Calculated properties

[revTPSS] Cd2SeS(100) surface in Pmn21, 6.4 Å thick film (remark: doubtful: it includes the strain energy of another functional's geometry): surface formation energy = 0.34 J/m²
[PBE] Pt2Mo-type MoNi2(110) surface, 10.5 Å thick film (remark: doubtful: it includes the strain energy of another functional's geometry): surface formation energy = 2.23 J/m²
[r²SCAN] HfSi2C3(110) surface in Cmc21, 9.9 Å thick film: surface formation energy = 2.30 J/m²
[PBEsol] K2PbPCl in Cmmm, (100) surface, 6.5 Å film (remark: doubtful: it includes the strain energy of another functional's geometry): surface formation energy = 0.05 J/m²
[PBEsol] VO2(R), (001) slab, 4.2 Å thick film: surface formation energy = 1.65 J/m²
[PBEsol] La2AgCuSi2 in P-6m2, (11-20) surface, 4.2 Å film: surface formation energy = 1.25 J/m²
[optB88-vdW] Ba2SrPt3Sb3 in R32, (10-10) surface, 6.8 Å film (remark: doubtful: it includes the strain energy of another functional's geometry): surface formation energy = 0.86 J/m²
[PBE] ruthenium nickel silicide RuNiSi4 in P4/mmm, (101) slab, 12.8 Å thick film: surface formation energy = 0.98 J/m²